a-InGaZnO4 (6.9 OH/nm²), Sn atom (in C2H7OSn; bonded to O and 2 C, and to O of the surface) of the adsorbed product of the step O-SnMe3* + H2O → O-SnMe2(OH)* + CH4 (earlier: SnMe4 binds at O-H and loses Me as CH4), adsorbed at a surface density of 0.86 × 10¹⁴ per cm²; r²SCAN ΔSCF on r²SCAN+rVV10 geometries (remark: not checked against measurements; one small patch, and a learned potential made the glass; the surface is metastable, as it has a lower form; the product may have lower forms); core-level Sn 3d5/2 binding-energy shift (relative to Sn bonded to 4 C in gaseous SnMe4): 0.55 eV; initial-state part of the Sn 3d5/2 shift (relative to Sn bonded to 4 C in gaseous SnMe4): 1.34 eV; final-state (screening) part of the Sn 3d5/2 shift (relative to Sn bonded to 4 C in gaseous SnMe4): -0.79 eV
reaction 1/2 [RhCl(CO)2]2(g) + 1/4 N2H4(g) → Rh(s) + 2 CO(g) + 1/4 N2(g) + HCl(g); rev-vdW-DF2 (remark: this method missed its lab check, putting depositions too far uphill); Gibbs free energy change at 200 °C for gaseous reactants and products each at 1 bar: -0.27 eV; Gibbs free energy change at 300 °C for gaseous reactants and products each at 1 bar: -0.62 eV
third intermediate in the aqueous cleavage of the Si-O bond of Si(NH2)3-OSiH3 (a cluster model of silicon oxynitride) by H2PO4⁻, 3 further explicit waters, etchant at 1 mol/L, associative path; at this point: adduct; ωB97M-V/SMD//B3LYP-D4; Si–O(leaving group) Wiberg bond index: 0.73; IAO net charge q(Si) of the central atom: 1.83 e; IAO charge on the leaving O: -1.01 e
(0001) face of beta-Si3N4 bearing 6.0 fluorine atoms and 6.0 NH groups per square nanometer, etch step (*N)SiF3 + HF(g) + H2O(g) → *NH + H2O(g) + SiF4(g) (HF breaking the last Si-N back bond, with H2O as the proton's relay; once the site has reacted with 2 HF), lateral cell size: 1.50 nm²; transition-state theory on rev-vdW-DF2//r²SCAN+rVV10 (remark: r2SCAN+rVV10 missed its lab check on barriers); log10 k (k in s⁻¹, reaction from the adsorbed state, 25 °C): -8.0; log10 k (k in s⁻¹, reaction from the adsorbed state, 250 °C): -0.2; log10 k (k in s⁻¹, reaction from the adsorbed state, 600 °C): 3.9
the reaction Rh(CH2CHCH2)(CO)2* → Rh(CH2CHCH)(CO)2* + H* on Si-terminated MnP-type RhSi(011) (axes b < a < c) precovered with 7.6 I per nm², 1.58 nm² cell; RPBE//rev-vdW-DF2 (remark: the layer rearranges into a higher form than its reference, and a lower one may exist; only an estimate, as no saddle converged); transition-state energy relative to the gas-phase reactant: 5.13 eV
Ge–Si bond oxidation in Ge(SiH3)3-SiH3 (SiGe model cluster) by aqueous ClO⁻, multistep oxidation in 1 M etchant with 3 extra explicit solvent waters; PBE0-D3(BJ)/SMD//B3LYP-D4 (remark: this method missed its lab check; the change with temperature is unreliable; only the oxidant's O transfer was searched, and its Cl transfer may be much faster; ωB97M-V's barriers for Ge and SiGe are far above those from measured etch rates); log10 of the Eyring rate constant per bond (s⁻¹) at 80 °C and 1 M etchant: 3.7
amorphous In-Ga-Zn oxide (In:Ga:Zn = 1:3:2), O atom (neighbours Ga at 1.83 Å (which has 4 O), Ga at 1.89 Å (4 O), Zn at 2.18 Å (5 O), In at 2.50 Å (6 O); 3.86 Å from the defect) at an O vacancy (charge +2; the missing O was bonded to 3 Ga; nearest metals Ga at 1.9 Å, Ga at 2.1 Å, Ga at 2.4 Å, Ga at 3.3 Å and Ga at 3.3 Å); r2SCAN meta-GGA (remark: not checked against measurements; a learned potential made the glass; includes a lasting rearrangement of the glass; without the cell's charged background, about 0.2 eV higher per unit of positive charge; with the core hole its sign may differ); O 1s BE shift (initial state only) vs. mean O BE of the defect-free film: 0.86 eV; initial-state O 1s core-level binding energy shift relative to the same atom in the defect-free structure: 0.72 eV
dinickel silicide [Pnma], B bound to the Si vacancy, B neighboring 9 Ni, incl. Si vacancy formation, μ_B from B2H6 with H2 as product, μ_Si from pure Si; PBEsol on rescaled r²SCAN geometries (remark: not checked against measurements); solution energy E_sol excluding zero-point energy: 1.45 eV; solution energy with zero-point vibrational energy (ZPVE) evaluated at the r2SCAN level: 1.09 eV
initial complex formed between Ga(OH)2F and H2O in the gas phase before protolytic cleavage to Ga(OH)3 and HF, spin singlet; ωB97X-D3(BJ); S_rel (298 K, 1 bar, separated reactants as zero): -125.5 J/(mol K); sum of Hirshfeld charges on the atoms of the first reactant: -0.25 e
pristine (110) facet of RuAl, recoil ejection of Ru from the surface, kick along the outward normal to the Ru atom, which has 4 Ru-Ru and 6 Ru-Al bonds to the surface and is outermost, 1.00 nm² cell at 0 K; r²SCAN+rVV10 on r²SCAN geometries (remark: not checked against measurements); E_removal (neutral Ru to infinite separation, unrelaxed): 7.58 eV
adsorbed CH3CHNCH3 → adsorbed CH3CNCH3 + adsorbed H on η2-CuAl(001) with Al/Cu termination, lattice axes labelled so that b < c < a; optB88-vdW//rev-vdW-DF2 (remark: the same calculation in rev-vdW-DF2 missed its lab check); transition-state energy relative to the adsorbed reactant: 0.51 eV; transition-state energy relative to the gas-phase reactant: -1.46 eV
*SiH4 + *Br → *SiH3 + *HBr on tetragonal WSi2(112), Si-terminated, with 6.4 Br/nm² preadsorbed, periodic surface cell of 1.24 square nanometres; optB88-vdW//rev-vdW-DF2 (remark: the same calculation in rev-vdW-DF2 missed its lab check on clean surfaces' barriers; the surface itself rearranges; the layer rearranges into a higher form than its reference, and a lower one may exist; the layer has a lower arrangement that the search missed; the barrier may be too high, as the path starts above the reactants' lowest state); activation barrier with respect to the separately adsorbed reactants: 2.36 eV
ordered PbZr0.5Ti0.5O3 [R3m], Fe_Pb, Wyckoff 3a site, 9-fold coordinated by O, mean neighbour distance 2.77 Å; HSE06 hybrid DFT (remark: a lower state may be missing; the carriers may be the host's own; a charge may not be stable; this method missed its lab check); lowest stable charge state: -2 e
product complex of the gas-phase ligand exchange Cu(hfac)(cod) + AlH3 → CuH(cod) + AlH2(hfac), singlet; cod: 1,5-cyclooctadiene, hfac: hexafluoroacetylacetonate; ωB97X-D3(BJ); S_rel (298 K, 1 bar, separated reactants as zero): -170.2 J/(mol K); r_Cu–Al (extra reactant–reactant bond): 2.37 angstrom; Mayer bond order for the additional inter-reactant Cu-Al bond: 0.50; r_Cu–H (extra reactant–reactant bond): 1.65 angstrom; Mayer bond order for the additional inter-reactant Cu-H bond: 0.38; sum of Hirshfeld charges on the atoms of the first reactant: 0.24 e
reaction SiH2I2* → SiHI2* + H* on Ru/Si-terminated CsCl-type RuSi(110) precovered with 14.4 Si per nm², periodic surface cell of 0.97 square nanometres; r²SCAN+rVV10//rev-vdW-DF2 (remark: not checked against measurements; the surface itself rearranges); reaction energy at infinite separation of the adsorbed species: -0.51 eV
rock-salt Zn0.67Mg0.33O with 8.33% In substitution and 4.17% compensating cation vacancies (both per cation site), fully relaxed Zn26Mg16In4O48 supercell, one special quasi-random structure; DFT-LDA (remark: the same calculation in r2SCAN+rVV10 missed its lab check); energy difference from the wurtzite phase, E − E_wurtzite: -17.8 meV per formula unit
cubic yttrium sesquioxide, Al_Y, Y site with O coordination number 6 and average bond distance 2.28 Å, supercell moment 1 μB for charge +1, 0 μB for charge 0; DD-r²SCAN (remark: the host also self-traps holes; such barriers missed their lab check, and real ones can be far lower); Marcus barrier height for hole trapping at the defect with charge 0: 0.02 eV
amorphous Ga-Zn-O with Ga:Zn = 2:1, Ga atom (with a share of the trapped electrons; neighbours O at 1.88, 1.90 and 1.93 Å; nearest metal Ga at 2.59 Å; 1.49 Å from the defect) at an O vacancy with one H 2.8 Å away (charge -1; as H on metal; the missing O was bonded to 2 Ga and 1 Zn; the metals nearest to the vacant site are Ga at 1.5 Å, Ga at 1.5 Å, Zn at 2.6 Å, Ga at 3.5 Å and Zn at 3.5 Å); r2SCAN meta-GGA (remark: not checked against measurements; a learned potential made the glass; metals trap two of the electrons; without the cell's charged background, about 0.2 eV higher per unit of positive charge; with the core hole its sign may differ); Ga 1s BE shift (initial state only) vs. mean Ga BE of the defect-free film: 0.01 eV; initial-state Ga 1s core-level binding energy shift relative to the same atom in the defect-free structure: 0.10 eV
hydroxylated monoclinic-HfO2(-111) carrying 2.3 terminal and 2.3 bridging OH/nm², recoil ejection of H from the surface, outward normal impulse on an outermost hydrogen atom bound to 1 surface oxygen atom, recoil energy 5.892 eV, one trajectory in a 1.31 nm² simulation cell at 0 K; r²SCAN molecular dynamics; maximum force opposing ejection of the H atom: 5.46 eV/Å; upward displacement of the H atom at maximum force: 0.62 angstrom; polar emission angle as the H comes clear of the surface: 57 degrees; E_∥ of H as it clears the surface: 0.47 eV; substrate kinetic energy as the hydrogen atom escapes from the surface: 0.05 eV; max atomic displacement (slab atoms, at the time of H escape): 0.18 angstrom
orthorhombic diantimony triselenide [Pnma], Si_Sb, substitutional on Wyckoff site 4c, surrounded by 5 selenium atoms at a mean 2.84 Å, atoms taken from and returned to the pure elements; HSE06 hybrid DFT (remark: a lower state may be missing; not checked against measurements); defect formation enthalpy with the Fermi energy at midgap: 0.17 eV
reaction Zr(N(CH3)2)2* + H* → Zr(N(CH3)2)* + HN(CH3)2* on Al-terminated D023-ZrAl3(110); rev-vdW-DF2 (remark: the saddle is only one stage's, and another may be higher; DFT didn't follow the whole path); transition-state Zr–N bond length for the bond being broken: 3.10 angstrom; nitrogen-hydrogen distance in the activated complex (bond being formed): 1.03 angstrom; magnitude of the TS imaginary frequency with the slab atoms held fixed: 124 cm⁻¹; Bader charge on the adsorbate in the transition state (net): 0.64 e; E_ZPE(TS) − E_ZPE(IS): 0.16 eV
GaSe-type In2SSe homobilayer with Se-terminated inner faces and S-terminated outer faces in AbbA CbbC stacking, In pairs in the middle of each layer, sites labeled bottom to top, uppercase for anions and lowercase for cations; r²SCAN+rVV10 (remark: not checked against measurements); vacuum-aligned VBM (upper-side vacuum as zero, at 0.22 of the Γ-to-K path): -6.229 eV; VBM weight on layer 1 from the bottom: 50 %; VBM weight on layer 2 from the bottom: 50 %; CBM at Γ vs. vacuum (top surface): -4.590 eV; wavefunction weight on layer 1 from the bottom at the conduction band edge E_c: 50 %; wavefunction weight on layer 2 from the bottom at the conduction band edge E_c: 50 %
bare Ta(110) slab, surface Ta atom (bonded to 10 Ta, and to B and Cl of the adsorbate; 0.1 Å above the adsorbate-free surface's top heavy atom; Ta-Ta 2.77 to 3.39 Å, Ta-adsorbate B 2.23 Å, Ta-adsorbate Cl 2.54 Å) beside reacted BCl3 (split into BCl (on Ta) and 2 × Cl (on Ta)), adsorbed at a surface density of 0.81 × 10¹⁴ per cm²; PBEsol ΔSCF on r²SCAN+rVV10 geometries (remark: its lab check passed, but had no case like this; other products may be lower); E_B(Ta 4f7/2) (E_F = 0, calibrated to one experimental line): 21.81 eV; Ta 4f7/2 core-level shift with respect to the substrate line: 0.25 eV
MgO [Fm-3m], Ga on Mg's site next to N on O's site, charge +1, spin 1/2, about C2v symmetry; DD-PBE0 on HSE06 geometries; total gallium spin population: -0.01 electrons; total magnesium spin population: 0.06 electrons; total nitrogen spin population: 0.81 electrons; total oxygen spin population: 0.14 electrons